Relaxed structures from a DFT study of Mn substituting for Al at the coincidence interface of RuAl(110) with Si-terminated 3C-SiC(111)

They can include metastable forms and reference structures, such as a clean host or a free molecule. Learned potentials proposed many of the starting structures, and made any amorphous part.

A periodic cell (Al77C80MnRu78Si80, net moment 2.4 μB), relaxed in r2SCAN with the first 66 atoms held:
316
Lattice="-8.9482 8.4365 0 -5.9655 -12.6547 0 -0.5415 -0.1772 22.9711" pbc="T T T"
Si -8.289 -10.577 20.204
Si -5.266 -9.76 20.234
Si -10.53 -8.459 20.198
Si -4.512 -6.818 20.2
Si -12.781 -6.377 20.186
Si -9.772 -5.571 20.23
Si -6.78 -4.674 20.187
Si -14.988 -4.277 20.176
Si -3.815 -3.89 20.176
Si -11.979 -3.455 20.225
Si -9.026 -2.583 20.207
Si -6.049 -1.75 20.206
Si -3.044 -0.958 20.249
Si -11.249 -0.465 20.199
Si -8.294 0.38 20.213
Si -5.274 1.254 20.211
Si -10.504 2.497 20.154
Si -7.533 3.328 20.23
Si -9.776 5.386 20.202
Si -7.515 -7.658 20.253
C -7.003 -9.369 20.807
C -9.242 -7.257 20.842
C -3.278 -5.556 20.793
C -11.516 -5.171 20.834
C -8.513 -4.281 20.769
C -5.529 -3.414 20.829
C -2.553 -2.675 20.818
C -10.742 -2.168 20.755
C -12.961 -0.067 20.777
C -10.011 0.809 20.804
C -7.011 1.589 20.839
C -9.258 3.713 20.79
C -6.299 4.602 20.774
C -8.579 6.693 20.828
C -6.235 -6.356 20.936
C -13.73 -3.068 20.883
C -7.768 -1.312 20.882
C -4.812 -0.457 20.858
C -1.851 0.372 20.894
C -4.04 2.533 20.858
Ru -6.372 -0.106 22.499
Ru -6.388 -4.475 22.636
Ru -15.377 -4.432 22.608
Ru -3.488 -0.151 22.619
Ru -9.481 -8.559 22.699
Ru -6.478 -8.618 22.744
Ru -3.326 -4.41 22.695
Ru -9.369 -4.341 22.678
Ru -9.439 -0.077 22.74
Al -11.008 1.851 22.734
Al -10.937 -6.439 22.801
Ru -12.351 -4.352 22.76
Al -4.968 -2.362 22.795
Al -2.024 -2.256 22.817
Al -10.909 -2.214 22.808
Al -7.884 -2.237 22.832
Al -7.847 1.945 22.787
Ru -6.439 4.141 22.818
Al -7.944 6.161 22.79
Al -7.885 -10.7 22.891
Al -7.975 -6.51 22.857
Al -4.991 -6.472 22.894
Al -13.923 -2.303 22.874
Ru -12.575 -0.149 22.872
Al -4.851 2.02 22.853
Ru -9.382 3.953 22.886
Al -7.367 -4.183 1.832
Al -4.386 -4.202 1.838
Ru -5.878 -2.084 1.836
Ru -8.897 2.18 1.823
Ru -8.882 6.323 1.836
Ru -5.901 -10.545 1.911
Al -10.318 -8.41 1.908
Al -7.412 -8.409 1.863
Ru -11.857 -6.303 1.898
Ru -8.895 -6.27 1.891
Ru -5.915 -6.302 1.932
Al -13.355 -4.201 1.902
Al -10.401 -4.17 1.912
Ru -11.869 -2.058 1.889
Ru -8.866 -2.085 1.86
Ru -2.93 -2.062 1.864
Al -10.328 0.02 1.907
Al -7.372 0.029 1.862
Al -4.418 0.021 1.852
Al -1.394 0.002 1.89
Ru -11.863 2.105 1.905
Ru -5.876 2.128 1.855
Ru -2.892 2.098 1.906
Al -4.472 -8.419 1.985
Al -7.349 4.248 1.989
Al -10.45 4.255 1.954
Al -7.366 -10.541 4.035
Ru -8.858 -8.424 3.99
Ru -5.915 -8.423 4.02
Al -10.367 -6.306 4.014
Al -7.394 -6.299 4.017
Al -4.401 -6.31 4.039
Ru -14.839 -4.211 3.998
Ru -11.872 -4.2 4.002
Ru -8.871 -4.186 3.971
Ru -5.883 -4.189 3.961
Ru -2.937 -4.196 4.006
Al -13.352 -2.086 4.033
Al -10.375 -2.077 3.996
Al -7.378 -2.078 3.985
Al -4.393 -2.081 4.003
Al -1.42 -2.093 4.001
Ru -11.857 0.032 4.02
Ru -8.871 0.038 3.979
Ru -5.891 0.022 3.962
Ru -2.904 0.014 3.99
Al -10.365 2.136 4.014
Al -7.404 2.136 3.982
Al -4.4 2.125 4.007
Ru -8.896 4.239 4.003
Ru -5.877 4.235 3.998
Al -7.399 6.337 3.998
Al -10.366 -8.421 6.071
Al -7.364 -8.428 6.1
Al -4.406 -8.408 6.12
Ru -11.878 -6.305 6.114
Ru -8.861 -6.309 6.115
Ru -5.896 -6.309 6.146
Al -13.364 -4.193 6.111
Al -10.366 -4.192 6.058
Al -7.38 -4.189 6.054
Al -4.398 -4.2 6.113
Ru -11.857 -2.073 6.146
Ru -8.89 -2.078 6.095
Ru -5.879 -2.095 6.1
Al -10.368 0.036 6.106
Al -7.386 0.023 6.079
Al -4.394 0.009 6.07
Al -1.407 0.01 6.114
Ru -8.884 2.147 6.144
Ru -5.911 2.13 6.094
Ru -2.897 2.111 6.118
Al -10.374 4.24 6.12
Al -7.392 4.236 6.074
Ru -8.878 6.337 6.146
Ru -5.88 -10.528 6.163
Ru -2.89 -2.096 6.152
Ru -11.853 2.148 6.156
Ru -8.883 -4.202 8.14
Al -7.397 -2.085 8.132
Al -4.429 2.115 8.12
Al -7.378 -10.55 8.234
Ru -8.877 -8.43 8.16
Al -10.347 -6.311 8.162
Ru -14.841 -4.23 8.247
Ru -11.833 -4.2 8.179
Ru -5.922 -4.239 8.191
Al -4.383 -2.132 8.236
Al -10.38 -2.047 8.236
Ru -5.858 0 8.16
Ru -2.918 -0.031 8.238
Ru -11.871 0.092 8.249
Ru -8.873 0.053 8.201
Al -7.363 2.13 8.24
Ru -8.842 4.263 8.242
Ru -5.895 4.256 8.186
Ru -5.898 -8.385 8.259
Al -7.404 -6.324 8.277
Al -4.414 -6.295 8.296
Ru -2.888 -4.19 8.276
Al -13.313 -2.071 8.281
Al -1.403 -2.098 8.338
Al -10.348 2.153 8.322
Al -7.385 6.372 8.287
Mn -10.345 -8.453 10.175
Al -7.44 -8.506 10.207
Al -7.494 -4.192 10.176
Al -4.503 -4.205 10.157
Al -13.236 -4.119 10.193
Al -10.305 -4.09 10.196
Al -7.288 0.031 10.189
Al -10.385 0.083 10.237
Al -10.244 4.209 10.23
Al -7.335 4.264 10.228
Al -4.42 -8.434 10.288
Ru -11.785 -6.33 10.35
Ru -8.833 -2.053 10.292
Ru -5.966 -2.11 10.259
Al -4.428 -0.117 10.276
Al -1.468 0.03 10.255
Ru -5.732 2.097 10.325
Ru -2.97 2.097 10.306
Ru -5.872 -10.544 10.362
Ru -9.034 -6.312 10.369
Ru -11.8 -2.052 10.456
Ru -8.757 2.077 10.537
Ru -11.958 2.218 10.646
Ru -6.076 -6.286 10.816
Ru -8.8 6.54 10.79
Ru -2.884 -2.303 10.858
Si -10.407 2.404 12.533
Si -8.318 -10.535 12.591
Si -5.372 -9.769 12.584
Si -10.588 -8.489 12.627
Si -4.514 -6.827 12.607
Si -12.747 -6.385 12.559
Si -9.755 -5.511 12.583
Si -15.016 -4.195 12.627
Si -12.006 -3.297 12.617
Si -9.048 -2.537 12.623
Si -6.077 -1.655 12.576
Si -11.324 -0.583 12.637
Si -5.364 1.328 12.625
Si -7.622 3.251 12.626
Si -7.605 -7.577 12.65
Si -6.792 -4.629 12.674
Si -3.859 -3.782 12.65
Si -3.127 -0.776 12.703
Si -8.341 0.484 12.654
Si -9.818 5.432 12.668
C -3.286 -5.509 13.133
C -6.292 -6.353 13.2
C -11.52 -5.063 13.192
C -2.595 -2.52 13.216
C -8.536 6.72 13.176
C -7.082 -9.276 13.278
C -9.33 -7.206 13.285
C -8.529 -4.239 13.281
C -5.562 -3.37 13.288
C -13.76 -2.988 13.306
C -7.8 -1.248 13.266
C -4.849 -0.387 13.288
C -13.048 -0.076 13.273
C -1.831 0.426 13.285
C -10.085 0.741 13.31
C -4.078 2.516 13.332
C -9.33 3.759 13.3
C -6.362 4.578 13.257
C -10.738 -2.172 13.405
C -7.069 1.651 13.388
Si -3.304 -5.54 15.105
Si -11.524 -5.093 15.122
Si -6.326 4.592 15.148
Si -8.545 6.704 15.135
Si -7.068 -9.298 15.166
Si -9.302 -7.209 15.174
Si -6.293 -6.371 15.151
Si -8.539 -4.247 15.167
Si -5.565 -3.393 15.167
Si -13.768 -2.987 15.175
Si -2.602 -2.548 15.162
Si -10.766 -2.156 15.23
Si -7.802 -1.277 15.165
Si -4.833 -0.417 15.175
Si -13.03 -0.058 15.159
Si -1.836 0.41 15.175
Si -10.05 0.777 15.178
Si -7.058 1.657 15.221
Si -4.071 2.511 15.197
Si -9.309 3.753 15.17
C -5.042 -5.107 15.734
C -6.554 -10.993 15.796
C -8.785 -8.886 15.824
C -5.805 -8.054 15.791
C -11.042 -6.785 15.769
C -8.028 -5.951 15.774
C -13.27 -4.693 15.76
C -10.273 -3.861 15.817
C -7.29 -2.982 15.792
C -4.318 -2.126 15.782
C -12.517 -1.738 15.813
C -1.334 -1.306 15.76
C -9.522 -0.89 15.83
C -6.551 -0.034 15.833
C -3.563 0.811 15.818
C -11.785 1.218 15.768
C -8.809 2.063 15.802
C -5.808 2.923 15.82
C -11.049 4.185 15.75
C -8.058 5.018 15.774
Si -6.549 -10.997 17.684
Si -8.781 -8.886 17.708
Si -5.795 -8.065 17.696
Si -11.033 -6.792 17.671
Si -8.027 -5.958 17.684
Si -5.046 -5.116 17.651
Si -13.262 -4.69 17.665
Si -10.272 -3.855 17.704
Si -7.289 -2.991 17.681
Si -4.313 -2.148 17.683
Si -12.507 -1.737 17.695
Si -1.332 -1.319 17.679
Si -9.522 -0.886 17.697
Si -6.547 -0.033 17.709
Si -3.562 0.807 17.703
Si -11.772 1.211 17.665
Si -8.787 2.058 17.684
Si -5.799 2.925 17.694
Si -11.037 4.171 17.659
Si -8.047 5.006 17.676
C -8.279 -10.592 18.322
C -5.288 -9.767 18.321
C -10.518 -8.47 18.302
C -7.513 -7.632 18.339
C -4.552 -6.797 18.3
C -12.777 -6.378 18.292
C -9.769 -5.551 18.319
C -6.772 -4.695 18.286
C -15.007 -4.264 18.29
C -3.817 -3.846 18.276
C -12.018 -3.442 18.312
C -9.01 -2.582 18.314
C -6.039 -1.73 18.32
C -3.066 -0.897 18.335
C -11.257 -0.471 18.292
C -8.278 0.371 18.324
C -5.288 1.233 18.326
C -10.527 2.476 18.271
C -7.535 3.312 18.312
C -9.782 5.424 18.289

A periodic cell (Al77C80MnRu78Si80, net moment 2.7 μB), relaxed in r2SCAN with the first 66 atoms held:
316
Lattice="-8.9482 8.4365 0 -5.9655 -12.6547 0 -0.5415 -0.1772 22.9711" pbc="T T T"
Si -8.289 -10.577 20.204
Si -5.266 -9.76 20.234
Si -10.53 -8.459 20.198
Si -4.512 -6.818 20.2
Si -12.781 -6.377 20.186
Si -9.772 -5.571 20.23
Si -6.78 -4.674 20.187
Si -14.988 -4.277 20.176
Si -3.815 -3.89 20.176
Si -11.979 -3.455 20.225
Si -9.026 -2.583 20.207
Si -6.049 -1.75 20.206
Si -3.044 -0.958 20.249
Si -11.249 -0.465 20.199
Si -8.294 0.38 20.213
Si -5.274 1.254 20.211
Si -10.504 2.497 20.154
Si -7.533 3.328 20.23
Si -9.776 5.386 20.202
Si -7.515 -7.658 20.253
C -7.003 -9.369 20.807
C -9.242 -7.257 20.842
C -3.278 -5.556 20.793
C -11.516 -5.171 20.834
C -8.513 -4.281 20.769
C -5.529 -3.414 20.829
C -2.553 -2.675 20.818
C -10.742 -2.168 20.755
C -12.961 -0.067 20.777
C -10.011 0.809 20.804
C -7.011 1.589 20.839
C -9.258 3.713 20.79
C -6.299 4.602 20.774
C -8.579 6.693 20.828
C -6.235 -6.356 20.936
C -13.73 -3.068 20.883
C -7.768 -1.312 20.882
C -4.812 -0.457 20.858
C -1.851 0.372 20.894
C -4.04 2.533 20.858
Ru -6.372 -0.106 22.499
Ru -6.388 -4.475 22.636
Ru -15.377 -4.432 22.608
Ru -3.488 -0.151 22.619
Ru -9.481 -8.559 22.699
Ru -6.478 -8.618 22.744
Ru -3.326 -4.41 22.695
Ru -9.369 -4.341 22.678
Ru -9.439 -0.077 22.74
Al -11.008 1.851 22.734
Al -10.937 -6.439 22.801
Ru -12.351 -4.352 22.76
Al -4.968 -2.362 22.795
Al -2.024 -2.256 22.817
Al -10.909 -2.214 22.808
Al -7.884 -2.237 22.832
Al -7.847 1.945 22.787
Ru -6.439 4.141 22.818
Al -7.944 6.161 22.79
Al -7.885 -10.7 22.891
Al -7.975 -6.51 22.857
Al -4.991 -6.472 22.894
Al -13.923 -2.303 22.874
Ru -12.575 -0.149 22.872
Al -4.851 2.02 22.853
Ru -9.382 3.953 22.886
Al -7.368 -4.181 1.832
Al -4.388 -4.202 1.837
Ru -5.876 -2.082 1.832
Al -4.419 0.023 1.85
Ru -8.898 2.184 1.823
Ru -8.884 6.326 1.836
Ru -5.905 -10.544 1.908
Al -10.32 -8.406 1.907
Al -7.413 -8.406 1.865
Ru -11.859 -6.298 1.898
Ru -8.896 -6.265 1.891
Ru -5.916 -6.3 1.932
Al -13.358 -4.199 1.902
Al -10.402 -4.167 1.915
Ru -11.872 -2.055 1.887
Ru -8.868 -2.083 1.857
Ru -2.932 -2.06 1.862
Al -10.329 0.023 1.909
Al -7.374 0.031 1.86
Al -1.396 0.004 1.889
Ru -11.865 2.107 1.906
Ru -5.877 2.131 1.854
Ru -2.894 2.101 1.906
Al -4.476 -8.416 1.987
Al -10.452 4.258 1.956
Al -7.35 4.253 1.99
Al -7.368 -10.536 4.034
Ru -8.862 -8.417 3.991
Ru -5.921 -8.417 4.025
Al -10.371 -6.297 4.013
Al -7.398 -6.293 4.017
Al -4.403 -6.309 4.04
Ru -14.843 -4.208 3.997
Ru -11.878 -4.189 4.004
Ru -8.873 -4.175 3.975
Ru -5.884 -4.187 3.961
Ru -2.942 -4.193 4.007
Al -13.367 -2.081 4.021
Al -10.38 -2.074 3.988
Al -7.369 -2.075 3.965
Al -4.395 -2.076 4.001
Al -1.425 -2.089 4.001
Ru -11.861 0.03 4.023
Ru -8.874 0.035 3.981
Ru -5.893 0.028 3.958
Ru -2.907 0.018 3.987
Al -10.368 2.139 4.016
Al -7.411 2.14 3.981
Al -4.402 2.13 4.005
Ru -8.899 4.243 4.004
Ru -5.879 4.241 3.999
Al -7.402 6.343 3.998
Al -10.366 -8.408 6.077
Al -7.377 -8.419 6.115
Al -4.408 -8.402 6.122
Ru -11.886 -6.287 6.109
Ru -8.864 -6.291 6.112
Ru -5.899 -6.303 6.146
Al -13.37 -4.183 6.112
Al -10.37 -4.181 6.064
Al -7.385 -4.182 6.052
Al -4.406 -4.192 6.114
Ru -11.856 -2.066 6.145
Ru -8.902 -2.069 6.088
Ru -5.889 -2.088 6.089
Al -10.375 0.039 6.108
Al -7.388 0.03 6.072
Al -4.397 0.015 6.069
Al -1.415 0.018 6.115
Ru -5.917 2.133 6.083
Ru -2.9 2.113 6.109
Al -10.382 4.242 6.119
Al -7.4 4.244 6.071
Ru -8.888 6.346 6.145
Ru -5.882 -10.521 6.166
Ru -2.895 -2.09 6.152
Ru -11.861 2.149 6.162
Ru -8.889 2.146 6.151
Ru -8.888 -4.183 8.142
Al -7.411 -2.074 8.109
Al -4.433 2.132 8.104
Al -7.394 -10.542 8.247
Ru -8.873 -8.426 8.167
Al -10.355 -6.304 8.15
Ru -14.847 -4.222 8.245
Ru -11.832 -4.173 8.178
Ru -5.94 -4.231 8.191
Al -4.396 -2.123 8.228
Mn -10.358 -2.048 8.238
Ru -5.872 0.01 8.15
Ru -2.927 -0.022 8.243
Ru -11.864 0.082 8.249
Ru -8.88 0.053 8.194
Al -7.358 2.152 8.241
Ru -8.866 4.268 8.237
Ru -5.925 4.27 8.156
Ru -5.886 -8.381 8.258
Al -7.402 -6.337 8.276
Al -4.424 -6.282 8.298
Ru -2.904 -4.184 8.276
Al -13.313 -2.065 8.278
Al -1.417 -2.088 8.342
Al -10.361 2.157 8.322
Al -7.405 6.374 8.286
Al -10.399 -8.404 10.104
Al -7.435 -8.504 10.197
Al -7.504 -4.215 10.185
Al -4.522 -4.193 10.159
Al -13.248 -4.117 10.189
Al -10.303 -4.067 10.199
Ru -6.006 -2.106 10.246
Al -10.38 0.073 10.234
Al -7.279 0.072 10.184
Al -10.257 4.218 10.229
Al -7.349 4.272 10.207
Al -4.418 -8.427 10.289
Ru -11.809 -6.292 10.344
Ru -8.802 -2.038 10.305
Al -4.448 -0.132 10.274
Al -1.48 0.053 10.257
Ru -5.717 2.103 10.326
Ru -3.002 2.103 10.338
Ru -5.87 -10.539 10.37
Ru -9.047 -6.286 10.363
Ru -11.81 -2.046 10.442
Ru -8.769 2.088 10.53
Ru -11.968 2.228 10.645
Ru -6.079 -6.299 10.823
Ru -2.901 -2.293 10.85
Ru -8.82 6.538 10.778
Si -10.405 2.403 12.53
Si -8.299 -10.541 12.601
Si -5.366 -9.772 12.59
Si -4.508 -6.831 12.61
Si -12.738 -6.389 12.552
Si -9.752 -5.514 12.575
Si -15.01 -4.198 12.624
Si -11.998 -3.299 12.614
Si -9.05 -2.543 12.635
Si -6.077 -1.663 12.572
Si -11.323 -0.591 12.633
Si -5.359 1.322 12.621
Si -7.619 3.243 12.612
Si -10.573 -8.506 12.668
Si -7.591 -7.584 12.652
Si -6.789 -4.631 12.678
Si -3.855 -3.784 12.65
Si -3.125 -0.778 12.703
Si -8.339 0.476 12.653
Si -9.812 5.431 12.666
C -3.282 -5.51 13.134
C -6.286 -6.354 13.203
C -11.513 -5.067 13.192
C -2.59 -2.523 13.213
C -6.352 4.57 13.248
C -8.526 6.715 13.172
C -7.074 -9.28 13.288
C -9.32 -7.215 13.283
C -8.527 -4.245 13.285
C -5.557 -3.373 13.29
C -13.753 -2.992 13.308
C -7.798 -1.254 13.27
C -4.848 -0.393 13.287
C -13.043 -0.079 13.276
C -1.824 0.419 13.288
C -10.083 0.738 13.304
C -4.066 2.504 13.344
C -9.323 3.757 13.298
C -10.736 -2.176 13.41
C -7.066 1.646 13.382
Si -3.301 -5.542 15.105
Si -11.521 -5.095 15.121
Si -6.321 4.588 15.148
Si -8.541 6.702 15.132
Si -7.063 -9.301 15.173
Si -9.296 -7.213 15.178
Si -6.289 -6.373 15.154
Si -8.537 -4.25 15.169
Si -5.562 -3.396 15.168
Si -13.763 -2.99 15.176
Si -2.599 -2.551 15.161
Si -10.764 -2.159 15.233
Si -7.8 -1.281 15.168
Si -4.831 -0.422 15.173
Si -13.025 -0.061 15.161
Si -1.831 0.405 15.177
Si -10.047 0.774 15.175
Si -7.056 1.653 15.217
Si -4.064 2.503 15.208
Si -9.305 3.75 15.167
C -5.038 -5.109 15.736
C -11.045 4.183 15.749
C -6.55 -10.998 15.798
C -8.78 -8.889 15.83
C -5.801 -8.056 15.794
C -11.037 -6.789 15.767
C -8.024 -5.954 15.776
C -13.266 -4.697 15.761
C -10.27 -3.864 15.819
C -7.287 -2.986 15.793
C -4.315 -2.129 15.783
C -12.514 -1.74 15.815
C -1.33 -1.31 15.76
C -9.52 -0.892 15.831
C -6.549 -0.037 15.832
C -3.559 0.804 15.821
C -11.782 1.216 15.768
C -8.806 2.06 15.8
C -5.804 2.918 15.819
C -8.053 5.015 15.771
Si -6.546 -10.999 17.686
Si -8.779 -8.887 17.712
Si -5.792 -8.066 17.698
Si -11.031 -6.794 17.671
Si -8.026 -5.96 17.686
Si -5.043 -5.118 17.652
Si -13.26 -4.693 17.665
Si -10.27 -3.857 17.705
Si -7.287 -2.992 17.682
Si -4.311 -2.149 17.684
Si -12.505 -1.738 17.697
Si -1.33 -1.322 17.679
Si -9.521 -0.887 17.697
Si -6.545 -0.034 17.709
Si -3.56 0.803 17.705
Si -11.769 1.21 17.665
Si -8.786 2.056 17.682
Si -5.798 2.922 17.694
Si -11.034 4.169 17.659
Si -8.045 5.004 17.675
C -8.277 -10.594 18.323
C -5.286 -9.768 18.322
C -10.516 -8.472 18.302
C -7.511 -7.633 18.34
C -4.55 -6.798 18.301
C -12.775 -6.38 18.291
C -9.768 -5.553 18.319
C -6.771 -4.696 18.286
C -15.005 -4.266 18.29
C -3.815 -3.848 18.276
C -12.016 -3.444 18.313
C -9.008 -2.583 18.314
C -6.038 -1.732 18.32
C -3.063 -0.899 18.336
C -11.255 -0.472 18.292
C -8.277 0.37 18.324
C -5.286 1.231 18.326
C -10.525 2.475 18.271
C -7.534 3.31 18.311
C -9.78 5.422 18.288
